Computed values

crystal	symmetry	system	observed	method	remark	result
tetragonal SnCo2Zr2	P4/mbm	-	-	GGA-PBEsol	without LO-TO splitting	highest optical phonon frequency at Γ 237 cm-1
orthorhombic HfO2	Pca21	O-site Br (3-fold site), 1 in 16	undoped HfO2 (phase not stated): band gap = 5.65 eV (indirect)	WC	-	calculated largest Eg near the Fermi energy 3.143 eV; calculated energy gap between occupied and unoccupied states 0.155 eV
(001) orthorhombic Ni5Co6Ir surface	Immm	5.2 Å film	-	PBEsol+DMFT	-	largest long-lived d-shell local moment in the paramagnetic state 1.692 Bohr magnetons; highest instantaneous on-site magnetic moment of the d electrons 1.906 Bohr magnetons
tetragonal AgBa2SbO6	I4/m	neutral Sb vacancy, 50-atom cell, from the pure elements	-	MACE-MPA-0 (machine-learned potential)	-	energy of formation 8.64 eV
hexagonal RuCaO3	P6322	Ca-site In, 1 in 6	-	GGA-PBEsol	-	electronic density of states near the Fermi level (within about 0.4 eV) 0.553 states/eV per atom
(110) tetragonal ordered In0.5Ga0.5As surface	I-42d	6.2 Å film	In0.5Ga0.5As (alloy): band gap = 0.8 eV (polycrystal, 100 K, direct, n = 5e16 to 2.5e18 cm-3, photoconductivity)	HSE	-	calculated band gap 1.00 eV
Pd2Sn	P-62m	-	-	r²SCAN+SOC	-	electronic density of states near the Fermi level (within about 0.4 eV) 0.278 states/eV per atom
Pt2CuZn	R-3m	neutral Zn vacancy, 36-atom cell, from the pure elements	-	BEEF-vdW	doubtful: it includes the strain energy of another functional's geometry	energy of formation 0.58 eV
orthorhombic Ga2InP2As	Imm2	-	-	GGA-PBEsol	-	Hill shear modulus 40.73 GPa; E_VRH 103.0 GPa; Poisson's ratio νH in the Hill approximation 0.265; polycrystalline longitudinal sound velocity 5.156 km/s; vt (polycrystal) 2.917 km/s; Debye temperature from elastic wave velocities 341.5 K
(110) cubic Zn2IrTa surface	F-43m	8.7 Å film	-	rVV10	doubtful: it includes the strain energy of another functional's geometry	surface formation energy 1.82 J/m^2
(110) orthorhombic SnTiS2Se2 surface	Imm2	10.2 Å film	-	GGA-PBEsol	-	surface formation energy 0.28 J/m^2
triclinic ordered In0.25Al0.75Sb0.5As0.5	P1	-	-	r²SCANh	doubtful: it includes the strain energy of another functional's geometry	mixing energy relative to InAl3Sb4 and InAl3As4 in the Cm structure 36.60 meV/atom